{"formula": "single Co adatom on the Cu(111) surface whose outermost layer is one-quarter Ru", "xc": "RPBE", "remark": "the same calculation in r2SCAN+rVV10 missed its lab check on metal adatoms; the slab's magnetism may be an artefact; the added element's arrangement is assumed", "adsorption energy relative to the free atom (negative = bound) [eV]": -3.049}